Computed values

Calculations on CoTaO4 in P2/c with r²SCAN yield a theoretical density of 8.40 g/cm^3, a formation energy ΔE$_{cp}$ relative to the most competing phases of 58 meV per atom and a cohesive energy (E$_{coh}$) of 6.30 eV/atom.
Calculations on LaPd2H7 in P4/mmm with GGA-PBE yield a volume of 10.0 Å³/atom.
With r²SCAN, we obtain for hexagonal Ba$_{3}$Ir(CN)$_{3}$ in P6$_{3}$/m, #176 an average lattice thermal conductivity κ$_{L}$ at 300 K without isotope scattering (Boltzmann transport equation, r2SCAN) of 1.94 W m⁻¹ K⁻¹ and a four-phonon (4ph) share of scattering among the phonons responsible for heat transport at 300 K from the Peierls–Boltzmann equation in r2SCAN of 23 %.
Calculations on BaNiAs in P63/mmc with r²SCAN yield a formation energy of -0.81 eV/atom.
With r²SCAN+rVV10, we obtain for tetragonal TcAlSi in P4/nmm, #129 a net magnetic moment μ of 0.00 μ_B/atom.
Calculations on monoclinic SrHf$_{2}$S$_{4}$ in P2/m, #10 with r²SCAN yield a formation energy of -1.93 eV/atom.
With r²SCAN+rVV10, we obtain for monoclinic Na$_{2}$SnO$_{2}$ in C2/c, #15 a volume of 16.1 Å³/atom.
Calculations on monoclinic NaW$_{2}$O$_{6}$F in Cc, #9 with r²SCAN yield an electronic contribution to the dielectric constant of 4.70, a minimum optical vibrational frequency of 43 cm⁻¹, a highest Γ-point phonon frequency including LO–TO splitting of 1014 cm⁻¹ and a Reststrahlen band width (Re ε < 0) within 770–1250 cm⁻¹ of 108 cm⁻¹.
Calculations on rhombohedral Ca$_{2}$Si$_{2}$I in R-3m, #166 with r²SCAN+rVV10 yield a smallest principal value of the plasma frequency tensor of 1.08 eV, a max. eigenvalue of the ω$_{p}$ tensor of 5.06 eV, an rms group velocity of electrons at the Fermi energy of 7.07 10⁵ m/s, a resistivity–mean free path product of 22.2 10⁻¹⁶ Ω m², a resistivity × electron MFP, best axis of 15.6 10⁻¹⁶ Ω m² and a worst-axis ρλ product of 145.4 10⁻¹⁶ Ω m².
With GGA-PBEsol, we obtain for orthorhombic CaNiAl$_{2}$ in Cmcm, #63 a formation energy of -0.48 eV/atom.
With r²SCAN, we obtain for ZnSiO$_{3}$ ilmenite a theoretical density of 5.24 g/cm^3, a formation energy ΔE$_{cp}$ relative to the most competing phases of 115 meV per atom and a cohesive energy (E$_{coh}$) of 5.31 eV/atom. As measured, it has a density of 5.253 g/cm³ (ilmenite, X-ray density, powder X-ray diffraction).
Calculations on monoclinic La$_{2}$V$_{2}$C$_{3}$ in C2/m, #12 with r²SCAN yield a net magnetic moment μ of 0.00 μ_B/atom.
Calculations on monoclinic K$_{3}$NaAu$_{2}$P$_{2}$ in P2$_{1}$/m, #11 with r²SCAN+rVV10 yield a formation energy of -0.55 eV/atom.
With r²SCAN, we obtain for SrAl2Ge2 in P-3m1 a volume of 23.1 Å³/atom.
Calculations on CH2N2 in Fdd2 with r²SCAN yield a volume of 5.5 Å³/atom.
Calculations on orthorhombic Sc$_{2}$AlSi$_{2}$ in Immm, #71 with GGA-PBEsol yield a net magnetic moment μ of 0.00 μ_B/atom.
Calculations on monoclinic Rb$_{3}$GeOS$_{2}$ in C2/m, #12 with r²SCAN+rVV10 yield a volume of 27.6 Å³/atom.
With r²SCAN, we obtain for cubic Pb$_{2}$La$_{2}$O$_{7}$ in Fd-3m, #227 a theoretical density of 8.00 g/cm^3, a formation energy ΔE$_{cp}$ relative to the most competing phases of -112 meV per atom and a cohesive energy (E$_{coh}$) of 5.36 eV/atom.
Calculations on Li8Pb3 in R-3m with r²SCAN yield a transport spin polarization (negative if minority spins dominate) of 0.0 %, a smallest principal value of the plasma frequency tensor of 2.66 eV, a max. eigenvalue of the ω$_{p}$ tensor of 4.48 eV, a resistivity–mean free path product of 25.1 10⁻¹⁶ Ω m², a resistivity × electron MFP, best axis of 19.9 10⁻¹⁶ Ω m² and a worst-axis ρλ product of 51.9 10⁻¹⁶ Ω m².
Calculations on monoclinic Cs$_{2}$AgI$_{5}$ in Pm, #6 with r²SCAN+rVV10 yield a net magnetic moment μ of 0.00 μ_B/atom.
With HSE, we obtain for tetragonal Hg$_{4}$BrF in I4mm, #107 a computed minimum direct band gap of 0.81 eV.
Calculations on Zn3AsCl3 in P-3m1 with HSE yield a computed minimum direct band gap of 3.01 eV.
Calculations on CaSnN2 in R-3m with a calculation of effective masses (r²SCAN on HSE06's structure, without spin-orbit coupling) yield an average hole effective mass of 0.78 m0, an electron effective mass for density of states calculations of 0.21 m0, a lightest principal electron mass of 0.21 m0, a m*$_{e}$ along the heaviest axis of 0.23 m0, an energy separation to the next conduction band at the CBM of 2.30 eV and a hole density-of-states effective mass of 4.04 m0.
With isotropic Eliashberg theory in r²SCAN, we obtain for trigonal Ag$_{3}$O in P-31m, #162 a T$_{c}$ (isotropic Migdal–Eliashberg) of 0.0 K.
With r²SCAN, for the best-conducting or the mean polarisation, we obtain for cubic Li$_{2}$AuZn in F-43m, #216 a ħω_p of the lowest plasmon (most conductive polarisation or polarisation average) of 4.14 eV.
Calculations on BiMg2InO6 in R3 with HSE yield a computed minimum direct band gap of 2.83 eV, a theoretical density of 6.66 g/cm^3 and a formation energy ΔE$_{cp}$ relative to the most competing phases of 12 meV per atom.
Calculations on monoclinic Y$_{3}$C in C2/m, #12 with r²SCAN+rVV10 yield a formation energy of -0.27 eV/atom.
Calculations on tetragonal LaH in P4$_{2}$/mmc, #131 with r²SCAN+rVV10 yield a formation energy of -0.54 eV/atom.
Calculations on monoclinic LaYBiO$_{2}$ in C2/m, #12 with r²SCAN+rVV10, from the Fermi surface yield a direction-averaged plasma frequency of 3.20 eV.
With r²SCAN+rVV10, we obtain for trigonal ThCu$_{2}$P$_{2}$ in P-3m1, #164 a lowest zone-centre optical mode frequency of 86 cm⁻¹, a highest Γ-point phonon frequency including LO–TO splitting of 340 cm⁻¹ and a mean infrared-active phonon frequency of 159 cm⁻¹.
Calculations on tetragonal Li$_{3}$UO$_{4}$ in I4/mmm, #139 with r²SCAN+U yield a modulus of volume elasticity of 104 GPa, a shear modulus of 69 GPa and a Young's modulus of elasticity of 170 GPa.
Calculations on K2NiF4-type K$_{2}$MgF$_{4}$ with rev-vdW-DF2 yield a theoretical density of 2.83 g/cm^3 and a formation energy ΔE$_{cp}$ relative to the most competing phases of -1 meV per atom. In experiments on it, the density is 2.88 g/cm³ (pycnometry).